Calculated properties

| compound | symmetry | case | method | remark | result |
|---|---|---|---|---|---|
| ordered Hf0.25Ti0.75Si | Pmmm | under biaxial strain of +4.5% in the (010) plane, other dimensions fixed | PBE | - | strain energy 58.27 meV per atom; mean in-plane stress σ∥ (positive = tensile) 11.91 GPa |
| PdNi3SiGe3 | Pm | uniaxial strain ∥ [100]: +3.6%, transverse dimensions constant | MACE-MPA-0 (machine-learned potential) | - | strain energy 10.64 meV per atom; axial stress under uniaxial loading (tensile positive) 6.459 GPa |
| hcp nickel | P63/mmc | under biaxial strain of -2.4% in the (11-20) plane, other dimensions fixed | CHGNet 0.3.0 (machine-learned potential) | - | strain energy 22.54 meV per atom; mean in-plane stress σ∥ (positive = tensile) -14.33 GPa |
| Si3Ge5 | Cm | +0.5% biaxial strain in the (001) plane | Tersoff (force field) | - | strain energy 0.588 meV per atom; mean in-plane stress σ∥ (positive = tensile) 0.866 GPa |
| ordered SrHf0.5Zr0.5N2 | C2/m | +3% uniaxial strain parallel to [100] | PBEsol | - | strain energy 12.20 meV per atom; axial stress under uniaxial loading (tensile positive) 9.305 GPa |
| ordered NiSi0.75Ge0.25 | Pm | -3.6% (010) biaxial strain | MACE-MPA-0 (machine-learned potential) | - | strain energy 12.00 meV per atom; mean in-plane stress σ∥ (positive = tensile) -4.254 GPa |
| ordered In0.5Ga0.5As | Cm | -0.8% uniaxial strain parallel to [010] | LDA | - | strain energy 0.458 meV per atom; axial stress under uniaxial loading (tensile positive) -0.751 GPa |
| Hg2Zn5S6Se | R3m | under biaxial strain of -2.25% in the (0001) plane, other dimensions fixed | PBE | - | strain energy 10.55 meV per atom; mean in-plane stress σ∥ (positive = tensile) -3.360 GPa |
| ZrPtS4 | P2/m | -1.5% uniaxial strain parallel to [010] | HSE03 | doubtful: it includes the strain energy of another functional's geometry | strain energy 3.533 meV per atom |
| rock-salt zirconium(III) nitride | Fm-3m | +3% uniaxial strain parallel to [001] | PET-MAD-S 1.6 (machine-learned potential) | - | strain energy 13.58 meV per atom; axial stress under uniaxial loading (tensile positive) 11.42 GPa |
| Mg2CdHgTe4 | Cm | -0.75% biaxial strain in the (001) plane | MACE-MPA-0 (machine-learned potential) | - | strain energy 0.581 meV per atom; mean in-plane stress σ∥ (positive = tensile) -0.348 GPa |
| BiSbSeTe2 | P21/m | +1.6% (010) biaxial strain | PBE+D3(BJ) | - | strain energy 3.257 meV per atom; mean in-plane stress σ∥ (positive = tensile) 1.003 GPa |
| MgMnS2 | C2/m | +1.5% shear strain between [001] and [010] | PET-OMat-S (machine-learned potential) | doubtful: it relaxed to a cell whose proportions differ from the given one's by over 8% | strain energy 0.363 meV per atom; shear stress σs 0.428 GPa |
| Nb2W5 | C2/m | uniaxial strain ∥ [100]: +2%, transverse dimensions constant | MACE-MPA-0 (machine-learned potential) | - | strain energy 8.894 meV per atom; axial stress under uniaxial loading (tensile positive) 8.275 GPa |
| Ta3Ge4Si2 | C2 | +2.25% shear strain between [010] and [001] | PET-OMat-S (machine-learned potential) | - | strain energy 2.389 meV per atom; shear stress σs 2.185 GPa |
| gallium monosulfide (GaS) | - | freestanding sheet, strained +4.8% along both in-plane axes | PET-OMat-S (machine-learned potential) | - | strain energy 35.93 meV per atom; mean normal membrane stress (tension positive) 3.720 N/m |
| SrCaZrTiO6 | P4/n | -1.2% uniaxial strain along [110] | rigid-ion Morse (force field) | - | strain energy 1.337 meV per atom; axial stress under uniaxial loading (tensile positive) -2.846 GPa |
| ordered Sc0.25Ga0.25Al0.5N | P3m1 | under biaxial strain of +1.5% in the (0001) plane, other dimensions fixed | PET-MAD-S 1.6 (machine-learned potential) | - | strain energy 7.013 meV per atom; mean in-plane stress σ∥ (positive = tensile) 6.243 GPa |
| Cd3S2Se | C2/m | under biaxial strain of -3.6% in the (001) plane, other dimensions fixed | PET-MAD-S 1.6 (machine-learned potential) | - | strain energy 32.77 meV per atom; mean in-plane stress σ∥ (positive = tensile) -7.506 GPa |
| ordered Mg0.75Zn0.25O | Pm-3m | -1% (001) biaxial strain | PBE | - | strain energy 1.905 meV per atom; mean in-plane stress σ∥ (positive = tensile) -2.993 GPa |
| wurtzite GaN | P63mc | +1% biaxial strain in the (0001) plane | SevenNet-l3i5 (machine-learned potential) | - | strain energy 2.873 meV per atom; mean in-plane stress σ∥ (positive = tensile) 3.851 GPa |
| Ti4NbN5 | C2/m | +0.75% biaxial strain in the (100) plane | PET-OMAD-S (machine-learned potential) | - | strain energy 1.555 meV per atom; mean in-plane stress σ∥ (positive = tensile) 3.403 GPa |
| ScInGa2O6 | P-3m1 | -2% (0001) biaxial strain | PET-MAD-S 1.6 (machine-learned potential) | - | strain energy 9.727 meV per atom; mean in-plane stress σ∥ (positive = tensile) -7.194 GPa |
| BiSbSe3 | - | freestanding sheet, strained +4.8% along both in-plane axes | PBEsol | - | strain energy 32.86 meV per atom; mean normal membrane stress (tension positive) 3.555 N/m |